| Compound | Space group | Case | Method | Remark | Electronic DOS in a window of about ±0.2 eV centered on the Fermi energy [states/eV per atom] |
|---|---|---|---|---|---|
| diyttrium carbide | - | (10-11) surface slab, about 9 Å thick, with Lu for the outermost Y | r2SCAN | - | 0.919 |
| PtCu2Al | F-43m | (110)-oriented surface, 6.3 Å film | PBEsol | doubtful | 0.437 |